According to LAK on r2SCAN geometries, a Ga atom (neighbours O at 1.80, 1.80 and 1.81 Å; nearest metal Zn at 2.99 Å; 1.82 Å from the defect) at an O vacancy (charge +1; the missing O was bonded to 2 In, 1 Ga and 1 Zn; nearest metals In at 1.7 Å, Ga at 1.8 Å, Zn at 2.6 Å, In at 2.6 Å and Ga at 3.7 Å) in amorphous In-Ga-Zn oxide (In:Ga:Zn = 1:3:2) (remark: a learned potential made the glass; this form is never the stable one in HSE06) has a site-projected s spin magnetisation (PAW sphere) of 0.010 electrons, a p spin population ρ$_{p}$ inside the atom's PAW sphere of 0.036 electrons and a net spin of d character in the atom's projector augmented-wave sphere of 0.015 electrons.
At the r²SCAN level, an H atom (neighbours Zn at 1.74 Å (which has 4 O), Zn at 1.95 Å (4 O); nearest O at 2.37 and 2.44 Å) with the most spin in its sphere at interstitial H (charge 0; as H on metal; nearest metals Zn at 1.7 Å, Zn at 2.0 Å, In at 3.1 Å, Ga at 3.1 Å and Zn at 3.3 Å) in amorphous In-Ga-Zn oxide (In:Ga:Zn = 2:1:2) (remark: a learned potential made the glass; the structure isn't a minimum in HSE06; this form is never the stable one in HSE06) shows a site-projected s spin magnetisation (PAW sphere) of 0.191 electrons.
At the r²SCAN level, an In atom (neighbours O at 2.11, 2.12, 2.12, 2.22 and 2.24 Å; nearest metal Ga at 3.35 Å; 4.34 Å from the defect) at an O vacancy (charge +1; the missing O was bonded to 1 In, 1 Ga and 2 Zn; nearest metals In at 1.9 Å, Zn at 2.3 Å, Zn at 2.4 Å, Ga at 2.7 Å and Zn at 3.6 Å) in InGaZnO$_{4}$ (amorphous, low density, 5.24 g/cm³) (remark: a learned potential made the glass; this form is never the stable one in HSE06) shows a site-projected s spin magnetisation (PAW sphere) of 0.003 electrons, a p spin population ρ$_{p}$ inside the atom's PAW sphere of 0.000 electrons and a net spin of d character in the atom's projector augmented-wave sphere of 0.000 electrons.
According to r²SCAN, a Zn atom (neighbours O at 1.83 and 1.85 Å; nearest metal Ga at 2.61 Å; 2.53 Å from the defect) at an O vacancy holding one H (charge 0; as H on metal; the missing O was bonded to 2 Ga and 1 Zn; nearest metals Ga at 1.8 Å, Zn at 2.0 Å, Ga at 2.4 Å, Zn at 2.5 Å and Zn at 3.1 Å) in amorphous multicomponent oxide with In, Ga and Zn cations in a mole ratio of 1:3:6 (remark: a learned potential made the glass; it may ionize in a larger cell; this form is never the stable one in HSE06) has a site-projected s spin magnetisation (PAW sphere) of 0.042 electrons, a p spin population ρ$_{p}$ inside the atom's PAW sphere of 0.056 electrons and a net spin of d character in the atom's projector augmented-wave sphere of 0.038 electrons.
At the LAK on r2SCAN geometries level, a Zn atom (neighbours O at 1.92, 2.00, 2.08 and 2.20 Å; H at 1.87 Å; nearest metal Zn at 2.60 Å; 1.87 Å from the defect) at an O vacancy holding one H (charge 0; as H on metal; the missing O was bonded to 2 In and 2 Zn; nearest metals Zn at 1.9 Å, Zn at 2.1 Å, In at 2.1 Å, In at 2.3 Å and In at 3.7 Å) in amorphous multicomponent oxide with In, Ga and Zn cations in a mole ratio of 5:1:6 (remark: a learned potential made the glass; this form is never the stable one in HSE06) shows a site-projected s spin magnetisation (PAW sphere) of 0.005 electrons, a p spin population ρ$_{p}$ inside the atom's PAW sphere of 0.009 electrons and a net spin of d character in the atom's projector augmented-wave sphere of 0.019 electrons.
At the HSE06 on r2SCAN geometries level, an O atom (neighbours Ga at 1.83 Å (which has 3 O), Ga at 1.88 Å (5 O), Ga at 1.98 Å (5 O); 2.91 Å from the defect) at an O vacancy (charge +1; the missing O was bonded to 3 Ga; nearest metals Ga at 1.9 Å, Ga at 2.3 Å, Ga at 2.5 Å, Ga at 2.7 Å and Ga at 2.9 Å) in non-crystalline Ga$_{2}$O$_{3}$ (remark: a learned potential made the glass; the structure isn't a minimum in HSE06; this form is never the stable one in HSE06) shows a site-projected s spin magnetisation (PAW sphere) of 0.005 electrons and a p spin population ρ$_{p}$ inside the atom's PAW sphere of 0.061 electrons.
According to LAK on r2SCAN geometries, an O atom (neighbours Ga at 1.89 Å (which has 4 O), In at 2.20 Å (5 O), In at 2.27 Å (6 O), In at 2.34 Å (6 O); 3.32 Å from the defect) at an O vacancy holding one H (charge 0; as H on metal; the missing O was bonded to 1 In and 2 Ga; nearest metals Ga at 1.9 Å, In at 2.1 Å, Ga at 2.1 Å, Ga at 3.1 Å and Ga at 3.6 Å) in amorphous In-Ga-O with In:Ga = 1:5 (remark: a learned potential made the glass; this form is never the stable one in HSE06) has a site-projected s spin magnetisation (PAW sphere) of 0.006 electrons and a p spin population ρ$_{p}$ inside the atom's PAW sphere of 0.048 electrons.
According to LAK on r2SCAN geometries, an O atom (neighbours Ga at 1.87 Å (which has 3 O), In at 2.07 Å (4 O), In at 2.17 Å (5 O); 2.15 Å from the defect) at an O vacancy (charge +1; the missing O was bonded to 2 In and 1 Ga; nearest metals Ga at 1.9 Å, In at 2.2 Å, In at 2.6 Å, In at 3.5 Å and In at 3.7 Å) in amorphous multicomponent oxide with In, Ga and Zn cations in a mole ratio of 3:1:1 (remark: a learned potential made the glass; it may ionize in a larger cell; this form is never the stable one in HSE06) has a site-projected s spin magnetisation (PAW sphere) of 0.012 electrons and a p spin population ρ$_{p}$ inside the atom's PAW sphere of 0.037 electrons.
According to HSE06 on r2SCAN geometries, an H atom (neighbours Zn at 1.63 Å (which has 3 O), Zn at 1.86 Å (3 O), In at 2.30 Å (5 O); nearest O at 2.76 and 2.89 Å; H at 1.98 Å) at an O vacancy holding two H (charge +1; as two H on metals; the missing O was bonded to 1 In and 3 Zn; nearest metals Zn at 1.9 Å, Zn at 2.1 Å, Zn at 2.2 Å, In at 2.4 Å and Zn at 3.0 Å) in amorphous In-Zn-O with In:Zn = 1:3 (remark: a learned potential made the glass; the structure isn't a minimum in HSE06; this form is never the stable one in HSE06) has a site-projected s spin magnetisation (PAW sphere) of 0.066 electrons.
At the r²SCAN level, an O atom (neighbours Ga at 1.88 Å (which has 4 O), Ga at 2.08 Å (5 O), In at 2.22 Å (5 O), In at 2.35 Å (6 O); 2.41 Å from the defect) at an O vacancy (charge +1; the missing O was bonded to 1 In and 2 Ga; nearest metals Ga at 1.5 Å, Ga at 1.9 Å, In at 2.4 Å, Ga at 3.5 Å and Ga at 3.5 Å) in amorphous In-Ga-O with In:Ga = 1:2 (remark: a learned potential made the glass; this form is never the stable one in HSE06) shows a site-projected s spin magnetisation (PAW sphere) of 0.005 electrons and a p spin population ρ$_{p}$ inside the atom's PAW sphere of 0.063 electrons.
At the HSE06 on r2SCAN geometries level, an H atom (neighbours In at 1.86 Å (which has 4 O); nearest O at 2.43 and 2.69 Å) with the most spin in its sphere at interstitial H (charge 0; as H on metal; nearest metals In at 1.9 Å, Ga at 2.5 Å, In at 3.0 Å, Zn at 3.2 Å and In at 3.3 Å) in amorphous multicomponent oxide with In, Ga and Zn cations in a mole ratio of 2:1:1 (remark: a learned potential made the glass; the structure isn't a minimum in HSE06; this form is never the stable one in HSE06) shows a site-projected s spin magnetisation (PAW sphere) of 0.226 electrons.
According to LAK on r2SCAN geometries, an In atom (neighbours O at 2.05, 2.12, 2.18, 2.29, 2.31 and 2.54 Å; nearest metal In at 3.23 Å; 4.47 Å from the defect) at an O vacancy (charge +1; the missing O was bonded to 4 In; nearest metals In at 1.7 Å, In at 2.4 Å, In at 2.5 Å, In at 2.8 Å and Zn at 3.6 Å) in amorphous In-Zn oxide (In:Zn = 2:1) (remark: a learned potential made the glass; it may ionize in a larger cell; this form is never the stable one in HSE06) has a site-projected s spin magnetisation (PAW sphere) of 0.002 electrons, a p spin population ρ$_{p}$ inside the atom's PAW sphere of 0.000 electrons and a net spin of d character in the atom's projector augmented-wave sphere of 0.001 electrons.